Cd<sub>2</sub>HgBr<sub>4</sub>Cl<sub>2</sub> (R-3m) by r2SCAN+rVV10 => crystal density 5.46 g/cm3, energy relative to the most stable decomposition products 13 meV per atom, cohesive energy E<sub>c</sub> 2.32 eV per atom
AlPdSm (P-62m) by DFT (r2SCAN) => crystal density 7.65 g/cm3, energy relative to the most stable decomposition products 7 meV per atom, electronic density of states at the Fermi level N(E<sub>F</sub>) 0.62 per eV per atom
ZrOSe (P4/nmm) by DFT (r2SCAN) => crystal density 5.81 g/cm3, cohesive energy E<sub>c</sub> 6.32 eV per atom
rhombohedral AlBiO<sub>3</sub> (R3c) by DFT (r2SCAN) => crystal density 8.47 g/cm3, energy relative to the most stable decomposition products 53 meV per atom, cohesive energy E<sub>c</sub> 5.14 eV per atom [experiment: density 8.201 g/cm³ (perovskite, from unit-cell volume)]
Ba2MgTeO6 (Fm-3m) by DFT (r2SCAN) => crystal density 6.44 g/cm3, cohesive energy E<sub>c</sub> 5.03 eV per atom
K<sub>2</sub>NiF<sub>6</sub> (dipotassium hexafluoronickelate) (Fm-3m), spin-restricted by DFT (r2SCAN) => crystal density 3.21 g/cm3, cohesive energy E<sub>c</sub> 3.79 eV per atom
Ru<sub>2</sub>DySiC (Cmcm) by DFT (r2SCAN) => crystal density 9.03 g/cm3, energy relative to the most stable decomposition products -77 meV per atom, electronic density of states at the Fermi level N(E<sub>F</sub>) 0.44 per eV per atom
Na<sub>2</sub>SnO<sub>2</sub> (sodium stannite) (C2/m) by vdW-DF-cx => crystal density 3.93 g/cm3, energy relative to the most stable decomposition products 57 meV per atom